DFT results

AsGa (space group F$\bar{4}$3m), interstitial F at the Ga core of the 60° perfect dislocation, Burgers vector 1/2⟨110⟩, line along ⟨110⟩, glide plane (111), core structure: glide set, with a 5/7 ring and a single period, one defect per 16.0 Å of line by r²SCAN → d$_{NN}$(F) at the dislocation core, q = -1 1.92 Å, q_Löwdin(F) at the dislocation core, defect charge q = -1 -0.47 e, distance r from the core center, most stable site, charge state -1 0.2 Å, percentage excess in Voronoi volume, in the pristine core, at its preferred site in charge state -1 5.0 %